Simulation summary

Formula & Space group & Theory & Hill-averaged shear modulus G_H [GPa] & Hill-averaged Young's modulus [GPa] & ν_H & Longitudinal acoustic velocity (polycrystalline average) [km/s] & Polycrystalline shear wave velocity [km/s] \\
\hline
Na₂S₄SbSc & P2/m & DFT-PBEsol & 31.91 & 79.19 & 0.241 & 5.273 & 3.081 \\